| Crystal | System | Method | Remark | Result |
|---|---|---|---|---|
| fluorinated bixbyite In2O3(111) slab with a bridging F surface density of 3.4 nm⁻² | etch step *InF + HF(g) → *InF-F + H (on 1 O) (HF splitting its H-F bond), at a site with one In that starts bonded to O at 2.15, O at 2.16, O at 2.20, O at 2.25, O at 2.27 and F at 2.28 Å, 1.78 nm² cell | r2SCAN+rVV10 | not checked against measurements; no saddle was found; the barrier from the intact adsorbed state is unknown | E_a from the start of the path 0.00 eV |
| β-Si3N4(0001) (NH2: 6.0/nm², NH: 6.0/nm²) | reaction N-SiH2(NMe2)* + NH3 → N-SiH2(NH2)* + HNMe2 (co-reactant's ligand exchange; following N-H* + SiH2(NMe2)2 → N-SiH2(NMe2)* + HNMe2; the grafted Si is bonded to one NH of the surface), 1.50 nm² surface cell | RPBE//r2SCAN+rVV10 | r2SCAN+rVV10 missed its lab check on barriers | reaction barrier with respect to the adsorbed initial state 1.61 eV; ΔE‡ relative to separated reactants 1.55 eV; reverse barrier height measured from the adsorbed product state 1.54 eV |